When an intermetallic ScCu2(103) slab (I4/mmm, tetragonal) is calculated with DFT-r2SCAN, the surface energy σ is 1.78 J m⁻².
When the (201) surface of LiMgN (Pnma) is calculated with DFT-r2SCAN, the surface energy σ is 1.02 J m⁻².
We ran r2SCAN+rVV10 on AgTe2 (Pa-3) and found that its density ρ is 7.15 g cm⁻³, its energy above the convex hull of competing phases is 10 meV/atom, its cohesive energy is 2.76 eV/atom and its DOS at the Fermi level is 0.59 per eV per atom.
We ran DFT-r2SCAN on intermetallic TaMnCo4 (F-43m, cubic) and found that its G is 82 GPa and its E is 217 GPa.
When vacancy-ordered double perovskite Cs2SnCl6 is calculated with r2SCAN+rVV10, the total magnetic moment per atom is 0.00 Bohr magnetons per atom.
We ran DFT-r2SCAN on the (110) surface of lanthanum aluminum sulfide La3AlS6 (Cmc2_1, orthorhombic) and found that its valence band maximum below the vacuum level is 5.14 eV.
We ran DFT-r2SCAN on intermetallic ScPd5Al2 (I4/mmm, tetragonal) and found that its K0 is 162 GPa.
When the lanthanum indium nitride La2InN (Cmcm, orthorhombic) is calculated with DFT-r2SCAN, the density ρ is 6.91 g cm⁻³, the energy above the convex hull of competing phases is 45 meV/atom, the cohesive energy is 4.83 eV/atom and the DOS at the Fermi level is 0.56 per eV per atom.
We ran DFT-r2SCAN on an intermetallic TbPtIn5(112) slab (P4/mmm, tetragonal) and found that its workfunction is 4.16 eV.
We ran r2SCAN+rVV10 on the gadolinium chromium boride GdCrB4 (Pbam, orthorhombic) and found that its K0 is 202 GPa.
We ran DFT-r2SCAN on Fe7Ni5 (Cmmm) and found that its volume per atom is 11.4 Å³ per atom.
We ran r2SCAN+rVV10 on the magnesium mercury zinc selenide Mg2HgZnSe4 (I-42m, tetragonal) and found that its volume per atom is 25.7 Å³ per atom.
We ran r2SCAN+U on the barium cerium manganese oxide Ba2CeMnO5 (Imma, orthorhombic) (remark: not an altermagnet) and found that its current spin polarization along the optimal direction is 0.00 %, its maximum altermagnetic spin splitting is 0.00 eV and its mean altermagnetic band splitting is 0.000 eV.
We ran r2SCAN+U on spinel CoMn2O4 and found that its G is 60 GPa and its E is 159 GPa.
We ran DFT-r2SCAN on an intermetallic TiMnPt2(212) slab (P4/mmm, tetragonal) and found that its workfunction is 4.29 eV.
When LiCr3O(PO4)3 (P2_1/m, monoclinic) is calculated with DFT-HSE06, the total magnetic moment per atom is 0.40 Bohr magnetons per atom.